Calculated properties

* t-zirconium(IV) oxide, interstitial fluorine (F_i): r²SCAN with HSE06 band edges transition level above valence band (+1/-1) 1.96 eV, transition level below conduction band (+1/-1) 3.75 eV
* wurtzite AlN [P63mc], Ge on Al's site next to Ge on Al's site: PBE0 (remark: the host may rearrange around Ge_Al–Ge_Al(-2)) transition level above valence band (0/-2) 5.46 eV
* KCuZrSe3 [Cmcm, no. 63], vacancy on the potassium sublattice (V_K): r²SCAN with HSE06 band edges transition level above valence band (0/-1) 0.00 eV, transition level below conduction band (0/-1) 1.01 eV
* MgCd2ZnO4 [Imma, no. 74], nitrogen-for-oxygen substitution (N_O), Wyckoff position 8i (0.23, 0.25, 0.49): DFT-HSE06 transition level above valence band (+1/0) 0.57 eV, transition level below conduction band (+1/0) 1.35 eV, transition level above valence band (0/-1) 1.02 eV, transition level below conduction band (0/-1) 0.90 eV
* Al4SnO7 [Pmn21, no. 31], aluminum self-interstitial (Al_i): r²SCAN with HSE06 band edges (remark: further charges may be stable) transition level above valence band (+3/+2) 1.47 eV, transition level below conduction band (+3/+2) 3.20 eV, transition level above valence band (+2/+1) 2.42 eV, transition level below conduction band (+2/+1) 2.25 eV
* ordered Cd0.75Zn0.25Te [P-43m, no. 215], tellurium self-interstitial (Te_i): DFT-HSE06 transition level above valence band (+1/0) 0.35 eV, transition level below conduction band (+1/0) 1.36 eV
* monoclinic AlNbO4 [C2/m], Nb on Al's site: DFT-HSE06 transition level above valence band (+2/+1) 3.38 eV, transition level below conduction band (+2/+1) 1.29 eV, transition level above valence band (+1/0) 3.63 eV, transition level below conduction band (+1/0) 1.04 eV, transition level above valence band (0/-1) 4.01 eV, transition level below conduction band (0/-1) 0.66 eV
* Cu2CdSiS4 [Pmn21], interstitial H: DFT-HSE06 transition level above valence band (+1/-1) 1.25 eV, transition level below conduction band (+1/-1) 1.09 eV
* BiCdS2Br [C2/m, no. 12], bismuth-on-cadmium antisite (Bi_Cd), direct coordinates 0 0 0.5, Wyckoff symbol 2c: DFT-HSE06 (remark: further charges may be stable) transition level above valence band (+1/0) 2.58 eV, transition level below conduction band (+1/0) 0.00 eV
* Ag2Ti4O9 [C2/m, no. 12], vacancy on the oxygen sublattice (V_O), Wyckoff position 4i (0.48, 0, 0.14): r²SCAN with HSE06 band edges transition level above valence band (+2/0) 1.61 eV, transition level below conduction band (+2/0) 1.57 eV, transition level above valence band (0/-1) 2.59 eV, transition level below conduction band (0/-1) 0.59 eV
* Sr2ZnO3 [Pnma], La on Sr's site, site 4c at 0.09 0.25 0.22: r²SCAN with HSE06 band edges transition level above valence band (+1/0) 4.27 eV, transition level below conduction band (+1/0) 0.03 eV
* InSbSe [Cm, no. 8], arsenic-for-selenium substitution (As_Se), 2a site at (0.42, 0, 0.74): DFT-HSE06 (remark: further charges may be stable) transition level above valence band (+1/-1) 0.32 eV, transition level below conduction band (+1/-1) 1.19 eV
* Ag2HgGeTe2S2 [C2, no. 5], interstitial hydrogen (H_i): DFT-HSE06 transition level above valence band (+1/0) 0.86 eV, transition level below conduction band (+1/0) 0.00 eV
* HfV2O7 [Pa-3], Hf vacancy: DFT-HSE06 transition level above valence band (+1/0) 1.56 eV, transition level below conduction band (+1/0) 2.59 eV, transition level above valence band (0/-1) 1.69 eV, transition level below conduction band (0/-1) 2.45 eV
* SrMg2N2 [P-3m1, no. 164], magnesium self-interstitial (Mg_i): DFT-HSE06 (remark: further charges may be stable) transition level above valence band (+2/+1) 2.86 eV, transition level below conduction band (+2/+1) 0.05 eV, transition level above valence band (+1/0) 2.90 eV, transition level below conduction band (+1/0) 0.01 eV
* LiBaAs [P-6m2, no. 187], magnesium-for-lithium substitution (Mg_Li): DFT-HSE06 transition level above valence band (+1/0) 0.99 eV, transition level below conduction band (+1/0) 0.23 eV
* C4H6AgN3 [I-42d, no. 122], vacancy on the nitrogen sublattice (V_N), Wyckoff 8d, x = 0.02, y = 0.25, z = 0.12: r²SCAN+rVV10 with HSE06 band edges transition level above valence band (+1/0) 1.06 eV, transition level below conduction band (+1/0) 3.21 eV, transition level above valence band (0/-1) 2.82 eV, transition level below conduction band (0/-1) 1.45 eV
* Mg2Zn3SeS4 [I-4m2], N on Se's site: r²SCAN with HSE06 band edges (remark: further charges may be stable) transition level above valence band (0/-1) 1.05 eV, transition level below conduction band (0/-1) 2.48 eV
* monoclinic Dy2O3 [C2/m], interstitial H: DFT-HSE06 (remark: 4f levels left out) transition level above valence band (+1/-1) 3.44 eV, transition level below conduction band (+1/-1) 2.12 eV
* α-quartz SiO2 [P3221], C on O's site next to N on O's site: DFT-r2SCAN (remark: C_O–N_O(-1) has rearranged away from the named sites; C_O–N_O(-1) may not be converged) transition level above valence band (0/-1) 4.45 eV
* BaGeSi3O9 [P-6c2, no. 188], vacancy on the barium sublattice (V_Ba): r²SCAN with HSE06 band edges (remark: further charges may be stable) transition level above valence band (-1/-2) 1.90 eV, transition level below conduction band (-1/-2) 4.09 eV
* 4H-carborundum, magnesium-for-silicon substitution neighboring a magnesium-for-silicon substitution (Mg_Si–Mg_Si): DFT-r2SCAN (remark: Mg_Si–Mg_Si(-4) may not be converged; Mg_Si–Mg_Si can rearrange into a lower defect) transition level above valence band (-3/-4) 2.28 eV
* TlCd(NO2)3 [R3, no. 146], fluorine-for-oxygen substitution (F_O), crystallographic site 9b, atomic coordinates (0.0, 0.77, 0.29): DFT-HSE06 transition level above valence band (+1/0) 0.96 eV, transition level below conduction band (+1/0) 2.90 eV
* Pb2O3 (dilead trioxide) [R-3, no. 148], vacancy on the oxygen sublattice (V_O): r²SCAN+rVV10 with HSE06 band edges (remark: further charges may be stable) transition level above valence band (+2/0) 0.90 eV, transition level below conduction band (+2/0) 1.38 eV, transition level above valence band (0/-2) 1.77 eV, transition level below conduction band (0/-2) 0.50 eV